First-principles data

At the DFT (r2SCAN) level, LaCo2C2 in I4/mmm, no. 139 shows an avg. Bader charge (La) of 1.51 e, an avg. Bader charge (Co) of 0.44 e and an avg. Bader charge (C) of -1.19 e.